pristine p(2×2)-reconstructed Si(100) with buckled dimers, Hf atom (in C9H17HfN2; bonded to 2 N and 5 C, and to 2 Si of the surface) of the adsorbed product of the step HfCp(NMe2)3 → Hf(C5H5)(NMe2)2* + NMe2*, coverage 0.85 per nm² by r2SCAN ΔSCF on r2SCAN+rVV10 geometries (remark: not checked against measurements; the product may have lower forms; less sure, as electrons probably drifted into a level that the hole pulls down; less sure for a transition metal in a compound) -> Hf 4f7/2 binding energy shift with respect to Hf coordinated by 3 N and 5 C in gas-phase CpHf(NMe2)3 0.62 eV, final-state (screening) part of the Hf 4f7/2 shift (relative to Hf bonded to 3 N and 5 C in gaseous HfCp(NMe2)3) -1.91 eV
bare Ru(0001) slab, reaction Hf(NMe2)4 → C8H23HfN4* + H* (by C-H scission; Hf(NMe2)4 = tetrakis(dimethylamido)hafnium) at a full inhibitor layer of pyridine (bound by pyridine → pyridine*; 2.5 per nm²), less one molecule per cell,, 1.57 nm² cell by optB88-vdW//r2SCAN+rVV10 (remark: not checked against measurements; other bonds change too; the inhibitors move aside, over an unknown barrier) -> transition-state level, with the zero of energy at the separated reactants -0.93 eV, surface reaction barrier starting from the adsorbed state 0.34 eV, ETS(inhibited) − ETS(uninhibited), each at its best site 1.80 eV, final-state energy with products adsorbed, relative to reactants at infinite separation -1.39 eV
amorphous Si3N4 with 4.3 F and 4.3 NH per nm², reaction RuO4 → RuO4* (with its Ru=O added across a bond of the surface's Si, which opens), 1.16 nm² cell, gas at 10 Pa by transition-state theory on rev-vdW-DF2//r2SCAN+rVV10 (remark: this method missed its lab check on sticking probabilities; its edge-sharing tetrahedra may be unusually reactive; one patch of a glass that a learned potential made; the slab has a lower form; with estimated vibrations) -> lg(k/s⁻¹) for the reaction starting from the adsorbed state, 250 °C 1.5
4H-CSi, Cl_{C}–V_{Si} complex, 4H polytype, charge +2, spin 3/2, on the hexagonal site of Si and the quasi-cubic site of C, about Cs symmetry, nucleus: Si with 4 C at 1.85 to 1.90 Å, 1.85 Å from the atom with the most spin, mean of 2 alike by r2SCAN on HSE06 geometries (remark: a state with opposed spins is lower; the ground state is unsure; the isotropic part lacks core polarization) -> ²⁹Si isotropic hyperfine coupling constant 11.2 MHz, anisotropic ²⁹Si hyperfine constant b (A∥ = a + 2b) -0.07 MHz
hexagonal B2Zr in P6/mmm, AlB2-type structure, in shear on (11-20) along [0001], other stresses relaxed by r2SCAN meta-GGA (remark: past the first instability in r2SCAN) -> relative change in shear-plane spacing at 24.5% shear strain 5.3 %, relative change in shear-plane spacing at 28% shear strain 7.1 %, relative change in shear-plane spacing at 31.5% shear strain 9.3 %, relative change in shear-plane spacing at 35% shear strain 11.9 %
W(110) (clean surface), surface W atom (bonded to 10 W, and to F of the adsorbate; 0.1 Å above the adsorbate-free surface's top heavy atom; one of 3 alike) beside intact adsorbed SiF4, coverage 0.88 per nm² by RPBE ΔSCF on r2SCAN+rVV10 geometries (remark: its lab check passed, but had no case like this; partly dissociated, with a bond stretched by over 18%; at best metastable, as a reacted form is lower) -> W 4f7/2 XPS peak position on a Fermi-referenced binding-energy scale calibrated with one measured line 31.51 eV, XPS chemical shift of W 4f7/2 from the substrate component 0.12 eV
In2O3 in the amorphous phase, O atom (bonded to 3 In; to 4 In without the defect; 3.65 Å from the defect) at an O vacancy (charge 0; the missing O was bonded to 3 In; nearest metals In at 1.5 Å, In at 2.0 Å, In at 2.3 Å, In at 3.4 Å and In at 3.6 Å) by r2SCAN meta-GGA (remark: not checked against measurements; a learned potential made the glass; it may ionize in a larger cell; with the core hole its sign may differ) -> initial-state O 1s core-level shift (CLS) from the mean O binding energy in the defect-free film -0.18 eV, initial-state oxygen 1s core-electron binding energy minus that of the same atom without the defect -0.23 eV
amorphous HfO2 on monolayer WSe2, Hf atom (bonded to 8 O at 1.92 to 2.75 Å; 2.6 Å into the amorphous HfO2 from the interface) in a stack by HSE06 ΔSCF on HSE06+D3(BJ) geometries (remark: atoms' shifts narrowly missed their lab check; one small model of the interface; the frozen core made Hf's shifts 21% too large in test molecules) -> Hf 4f CLS vs. mean BE inside a-HfO2 -0.20 eV